First-principles data

Q: What does HISS give for a Zr substitutional on Si next to a S substitutional on O in alpha-quartz SiO2 (net spin 1 μB at charge +3 and 0 μB at charge +2, in a metastable form at charge +2) (remark: it has rearranged away from the named sites; an unsure charge correction; one vibration describes it poorly; such values missed their lab check)?
A: The Huang Rhys factor (charge +3, from the geometry of charge +2) is 74, the effective phonon energy (charge +3, along the +3/+2 configuration coordinate) is 23 meV, the Huang Rhys factor (charge +2, from the geometry of charge +3) is 50, the effective phonon energy (charge +2, along the +3/+2 configuration coordinate) is 25 meV and the emission width at 0 K (electron capture at charge +3) is 0.50 eV.

Task: estimate the DFT-HSE06 result for P on O's site in wurtzite ZnO (P63mc) (net spin 0 μB at charge +1 and 1 μB at charge 0) (remark: one charge is never the lowest (negative U); a lower electronic state was found; one vibration describes it poorly; such values missed their lab check).
Answer: Huang Rhys factor (charge +1, from the geometry of charge 0) 26, effective phonon energy (charge +1, along the +1/0 configuration coordinate) 42 meV and effective phonon energy (charge 0, along the +1/0 configuration coordinate) 33 meV

Task: estimate the DD-r²SCAN result for As on O's site in bixbyite In2O3 (Ia-3) (net spin 0 μB at charge +5 and 1 μB at charge +4, in a metastable form at charge +5) (remark: it has rearranged away from the named sites; one charge is never the lowest (negative U); an unsure charge correction; one vibration describes it poorly; such values missed their lab check).
Answer: Huang Rhys factor (charge +5, from the geometry of charge +4) 44, effective phonon energy (charge +5, along the +5/+4 configuration coordinate) 37 meV and effective phonon energy (charge +4, along the +5/+4 configuration coordinate) 29 meV

Q: What does DFT-r2SCAN give for the H interstitial next to a Mg substitutional on Hf in ordered Hf0.5Zr0.5O2 (Pc) (net spin 1 μB at charge -2 and 0 μB at charge -3) (remark: one charge is never the lowest (negative U); the pair isn't bound at some charges; one vibration describes it poorly; such values missed their lab check)?
A: The Huang Rhys factor (charge -2, from the geometry of charge -3) is 26, the effective phonon energy (charge -2, along the -2/-3 configuration coordinate) is 78 meV and the effective phonon energy (charge -3, along the -2/-3 configuration coordinate) is 42 meV.

Task: estimate the DFT-r2SCAN result for an O vacancy next to a S substitutional on O in β-Ga2O3 (on the O site with 3 Ga neighbours at a mean 1.91 Å and the O site with 3 Ga neighbours at a mean 1.91 Å, net spin 0 μB at charge +2 and 1 μB at charge +1, in a metastable form at charge +2) (remark: one charge is never the lowest (negative U); one vibration describes it poorly; such values missed their lab check).
Answer: Huang Rhys factor (charge +2, from the geometry of charge +1) 80, effective phonon energy (charge +2, along the +2/+1 configuration coordinate) 14 meV and effective phonon energy (charge +1, along the +2/+1 configuration coordinate) 20 meV

Q: What does DFT-HSE06 give for the O interstitial next to a P substitutional on Si in beta-Si3N4 (net spin 0 μB at charge +1 and 1 μB at charge 0, in a metastable form at charge +1) (remark: it has rearranged away from the named sites; the pair isn't bound at some charges; one vibration describes it poorly; from an extrapolated curve; such values missed their lab check)?
A: The Huang Rhys factor (charge +1, from the geometry of charge 0) is 20.

Q: What does DD-r²SCAN give for the H interstitial next to an O substitutional on N in AlN (net spin 0 μB at charge +2 and 1 μB at charge +1, in a metastable form at charge +2) (remark: one charge is never the lowest (negative U); the pair isn't bound at some charges; one vibration describes it poorly; such values missed their lab check)?
A: The Huang Rhys factor (charge +2, from the geometry of charge +1) is 21, the effective phonon energy (charge +2, along the +2/+1 configuration coordinate) is 194 meV and the effective phonon energy (charge +1, along the +2/+1 configuration coordinate) is 71 meV.